As measured, Ce6Si4S17 (P-1) has a band gap of 2.56 eV (triclinic). Within LC-ωPBE, Ce6Si4S17 [P-1] (on the r2SCAN structure) is found to have a theoretical Eg of 8.61 eV.